Calculated properties

Formula  Space group  Case  Functional  Remark  ¹⁷O HFC principal value Aii (lowest in magnitude) [MHz]  Principal component of A(¹⁷O) with the second-largest magnitude [MHz]  Oxygen-17 hyperfine interaction tensor eigenvalue farthest from zero [MHz]  Core-polarization contribution to the ¹⁷O isotropic hyperfine coupling constant [MHz]
monoclinic ZrO2  P21/c  Hf on Zr's site next to Ti on Zr's site, charge -1, spin 1/2, about C1 symmetry, nucleus: O with 2 Zr at 2.01 to 2.12 Å and 1 Ti at 2.05 Å, 2.05 Å from the atom with the most spin  HSE06  -  0.56  5.95  6.74  0.10
alpha-Al2O3  R-3c, No. 167  yttrium–oxygen defect pair (Y_{Al}–O_{i}), charge +2, spin 1, about C1 symmetry, nucleus: O with 1 O at 1.38 Å and 3 Al at 1.88 to 2.04 Å, 5.26 Å from the atom with the most spin  HSE06  -  2.10  3.87  -13.5  3.42
HfO2  Pca21  Mg on Hf's site next to Si on Hf's site, charge -1, spin 1/2, about C1 symmetry, nucleus: O with 1 Si at 1.75 Å and 1 Hf at 2.44 Å, with the most spin  HSE06  this charge is never the stable one; the electron may be partly the host's own  65.0  65.7  -281  98.9